C16H18CuN4O12 [P-1]
functional: r²SCAN+rVV10
electron density-of-states effective mass: 3.6 mₑ
conduction band effective density of states Nc at 300 K: 1.7e+20 cm⁻³
energy offset of the next same-spin conduction band: 0.26 eV
separation between Ec↑ and Ec↓: 0.00 eV
hole DOS mass mdh: 13 mₑ
hole effective density of states (Nv) at 300 K: 1.2e+21 cm⁻³

melilite-type MgBa2Ge2O7
functional: r²SCAN + SOC
valence-band spin-splitting energy: 11 meV
CB spin splitting: 0.00 meV

CrFeAl2 [Fm-3m]
functional: DFT-r2SCAN
mean net atomic charge of Cr from Bader analysis: -0.43 e
mean net atomic charge of Fe from Bader analysis: -2.03 e
mean net atomic charge of Al from Bader analysis: 1.23 e

AgPt3 [P4/mmm]
functional: DFT-r2SCAN
density of states at the Fermi level: 1.00 per eV per atom